Formula	Symmetry	Case	Theory	Third-order force as a percentage of the second-order force for classical thermal displacements	Percent 4-phonon contribution to τ⁻¹ of heat-carrying phonons	Percentage of lattice thermal conductivity from wave-like tunnelling
AlGaMgO4	P4122, tetragonal	at 600 K	r2SCAN	20	4	9
tetragonal pentatantalum trisilicide	-	at 600 K	r2SCAN	16	7	4
YAuSe2	Pmn21	at 300 K	r²SCAN+rVV10	24	18	18
r-boron nitride	-	at 600 K	r²SCAN+rVV10	13	16	0.00
WRu3	P-6m2	at 600 K	r2SCAN	19	15	1
CaVF4	C2/c	at 300 K	r²SCAN+U	20	11	21
Ruddlesden-Popper Fe2Sr3O6	-	at 300 K	r²SCAN+U	15	10	8
Ti2Ca2BaH14	I4/mmm, tetragonal	at 600 K	r2SCAN	23	13	12
Na1.5Li1.5FeF6 fluoride garnet	-	at 300 K	r²SCAN+U	23	13	51
CrAgTeO6	Cc, monoclinic	at 600 K	r2SCAN	21	13	15
zinc arsenate	P21/c, monoclinic	at 300 K	r2SCAN	15	26	47
MgHgO2	R-3m	at 600 K	r2SCAN	24	14	3